tetragonal CuCoVTiCa (P4/nmm, tetragonal) by r2SCAN meta-GGA → energy of formation 0.03 eV/atom
cubic Mn₄N₃ (Pm3̄m, cubic) by r2SCAN meta-GGA → energy of formation -0.53 eV/atom
triclinic WIn₂SrTe₆ (P1, triclinic) by r2SCAN meta-GGA → energy of formation -0.63 eV/atom
hexagonal Al₂GeSb₂ (P6₃/mmc, hexagonal) by r²SCAN+rVV10 → energy of formation 0.15 eV/atom
monoclinic NiCrSi₂ (P2₁/m, monoclinic) by r2SCAN meta-GGA → energy of formation -0.21 eV/atom
tetragonal Ga₄GeSb₂Se (I4̄2m, tetragonal) by r²SCAN+rVV10 → energy of formation -0.25 eV/atom
tetragonal ordered In₀.₂Al₀.₈As (I4̄m2, tetragonal) by r²SCAN+rVV10 → energy of formation -0.55 eV/atom
monoclinic WNiCa₂O₆ (P2₁/c, monoclinic) by r²SCAN+U → energy of formation -2.63 eV/atom
VNi2Bi (P63/mmc) by r2SCAN meta-GGA → energy of formation 0.18 eV/atom
FeSi2 (P4/mmm) by r2SCAN meta-GGA → energy of formation -0.21 eV/atom; vs experiment: formation enthalpy -77.8 kJ/mol (tetragonal)
monoclinic Nb₂FeNiLaCa₂SrO₁₂ (Cc, monoclinic) by r2SCAN meta-GGA → energy of formation -2.88 eV/atom
tetragonal Re₃OsCu₂S₈ (I4̄2m, tetragonal) by r2SCAN meta-GGA → energy of formation -0.41 eV/atom